Simulation summary

When AlGaInBAs$_{2}$N$_{2}$ [P1] is calculated with PET-MAD-S 1.6 (machine-learned potential) (remark: doubtful: the cell and its end members may not have kept one structure), the enthalpy of mixing ΔH$_{mix}$ from the I$\bar{4}$ end members InGaAlBAs$_{4}$ and InGaAlBN$_{4}$ is 160.6 meV/atom.